Calculated properties

Compound	Symmetry	Case	Method	Result
KLaO$_4$Ti	P4/nmm	(001) plane strained biaxially by +2%	CHGNet 0.3.0 (machine-learned potential)	strain-induced change in total energy 4.591 meV per atom; average in-plane stress (tensile positive) 2.259 GPa
NbWTe4	-	sheet, -1.5% biaxial strain in its plane	PET-OMAD-S (machine-learned potential)	strain-induced change in total energy 3.982 meV per atom; average in-plane stress (tensile positive) -1.197 N/m
rocksalt PbSe	-	ε$_{biax}$ = +2% in the (001) plane, all other strains zero	PBE+rVV10L	strain-induced change in total energy 9.175 meV per atom; average in-plane stress (tensile positive) 2.417 GPa
MoNbW$_2$	P2/m	(001) plane strained biaxially by -1%	SevenNet-0 (machine-learned potential)	strain-induced change in total energy 2.783 meV per atom; average in-plane stress (tensile positive) -2.763 GPa
BiNbS$_2$Se$_2$	-	two-dimensional structure, in-plane ε$_{xx}$ = ε$_{yy}$ = +1.5%	revPBE	strain-induced change in total energy 3.136 meV per atom; average in-plane stress (tensile positive) 0.825 N/m
C15 Au$_2$Pb	-	(001) plane strained biaxially by +1.6%	PET-OMAD-S (machine-learned potential)	strain-induced change in total energy 0.938 meV per atom; average in-plane stress (tensile positive) 0.474 GPa
As$_3$BGa$_2$	P3m1	(0001) plane strained biaxially by +2%	MACE-MPA-0 (machine-learned potential)	strain-induced change in total energy 7.536 meV per atom; average in-plane stress (tensile positive) 2.881 GPa
brownmillerite-type In$_2$O$_5$Sr$_2$	-	+1.6% uniaxial deformation along [100], cell otherwise fixed	DFT (PBE)	strain-induced change in total energy 1.814 meV per atom; stress along the uniaxial loading direction (positive for tension) 2.191 GPa